DFT results

Q: What does DFT-PBEsol give for the (001) face of α-cristobalite silicon dioxide (slab thickness = 5.3 Å)?
A: The ⟨d<sub>NN</sub>⟩ is 1.573 Å, the separation of the film's two opposite outermost atomic planes is 3.873 Å and the minimum interatomic distance is 1.527 Å.

Task: estimate the PBE+D3(BJ) result for a sheet of ZrSnS2Se2 (Pm) (2 layers).
Answer: ⟨d<sub>NN</sub>⟩ 2.591 Å, vertical distance between the top and bottom atoms 9.198 Å and average interlayer spacing 5.971 Å

Q: What does DFT-PBEsol give for the (110) face of chalcopyrite zinc tin arsenide (#122) (slab thickness = 6.2 Å)?
A: The ⟨d<sub>NN</sub>⟩ is 2.485 Å, the separation of the film's two opposite outermost atomic planes is 4.637 Å and the minimum interatomic distance is 2.427 Å.

Task: estimate the DFT-PBEsol result for the (11-20) face of dinickel germanide (#194) (slab thickness = 7.9 Å).
Answer: ⟨d<sub>NN</sub>⟩ 2.349 Å, separation of the film's two opposite outermost atomic planes 6.188 Å and minimum interatomic distance 2.256 Å